{"formula": "La3IrNi2Pb3", "sg": "P-62m, hexagonal", "case": "under biaxial strain of -1.5% in the (0001) plane", "xc": "BLYP", "density of electronic states g(E) within roughly 0.2 eV on either side of the Fermi level [states/eV per atom]": 0.519}
{"formula": "HfMoSi2C4", "sg": "P3m1, trigonal", "xc": "LDA", "density of electronic states g(E) within roughly 0.2 eV on either side of the Fermi level [states/eV per atom]": 0.307}
{"formula": "LiZrNiIn", "sg": "P4/nmm, tetragonal", "xc": "PBEsol", "density of electronic states g(E) within roughly 0.2 eV on either side of the Fermi level [states/eV per atom]": 0.508, "modulus of rigidity (Hill average) [GPa]": 40.58, "Young's modulus E in the Hill approximation [GPa]": 104.6, "single-crystal elastic constant C11 [GPa]": 147.1, "single-crystal elastic constant C12 [GPa]": 27.32, "single-crystal elastic constant C13 [GPa]": 60.03}
{"formula": "Pt8Sn", "sg": "I4/mmm, tetragonal", "case": "under biaxial strain of +1.6% in the (110) plane", "xc": "PBEsol", "density of electronic states g(E) within roughly 0.2 eV on either side of the Fermi level [states/eV per atom]": 1.009, "strain energy E_s [meV/atom]": 4.971, "average in-plane stress (tensile positive) [GPa]": 2.909}
{"formula": "ordered Hf0.2Ti0.8N", "sg": "I4/mmm, tetragonal", "case": "+2.25% [110] uniaxial strain, lateral dimensions fixed", "xc": "HSE06", "density of electronic states g(E) within roughly 0.2 eV on either side of the Fermi level [states/eV per atom]": 0.344, "strain energy E_s [meV/atom]": 8.690, "applied uniaxial stress (σ > 0 for tension) [GPa]": 11.76}
{"formula": "MnPtCu2", "sg": "P4/mmm, tetragonal", "xc": "LDA", "density of electronic states g(E) within roughly 0.2 eV on either side of the Fermi level [states/eV per atom]": 0.449, "mean Fermi velocity ⟨v_F⟩ [10⁵ m/s]": 4.257, "electron spin polarization in an energy window around E_F [%]": -31.06, "largest on-site spin moment [μ_B]": 3.716, "magneto-crystalline anisotropy energy per atom (positive values indicate an easy axis) [meV/atom]": -0.327, "MAE per unit volume (positive for easy-axis anisotropy) [MJ/m³]": -4.203}
{"formula": "Ti6IrBi", "sg": "Pm-3", "case": "at 3 GPa", "xc": "MGGAC", "density of electronic states g(E) within roughly 0.2 eV on either side of the Fermi level [states/eV per atom]": 0.942}
{"formula": "SrNiGa6", "sg": "P4/mmm, tetragonal", "case": "constrained to the CaNiGa6 lattice", "xc": "r²SCAN+SOC", "density of electronic states g(E) within roughly 0.2 eV on either side of the Fermi level [states/eV per atom]": 0.241}
{"formula": "NbB3", "sg": "R-3m, rhombohedral", "xc": "LDA", "density of electronic states g(E) within roughly 0.2 eV on either side of the Fermi level [states/eV per atom]": 0.098}
{"formula": "TaMo6Cr", "sg": "Cmmm, orthorhombic", "xc": "HSE06", "density of electronic states g(E) within roughly 0.2 eV on either side of the Fermi level [states/eV per atom]": 0.471, "modulus of rigidity (Hill average) [GPa]": 122.8, "Young's modulus E in the Hill approximation [GPa]": 320.4, "isotropic Poisson ratio (VRH)": 0.304, "polycrystalline longitudinal sound velocity [km/s]": 6.294, "transverse acoustic velocity v_T in polycrystalline form [km/s]": 3.337}
{"formula": "YGa2Sb", "sg": "P4/mmm", "xc": "HSE06", "density of electronic states g(E) within roughly 0.2 eV on either side of the Fermi level [states/eV per atom]": 0.273}
{"formula": "Ru4Ir5", "sg": "I4/mmm, tetragonal", "xc": "r2SCAN", "density of electronic states g(E) within roughly 0.2 eV on either side of the Fermi level [states/eV per atom]": 0.867, "modulus of rigidity (Hill average) [GPa]": 244.1, "Young's modulus E in the Hill approximation [GPa]": 597.6, "single-crystal elastic constant C11 [GPa]": 709.1, "single-crystal elastic constant C12 [GPa]": 139.2, "single-crystal elastic constant C13 [GPa]": 235.1}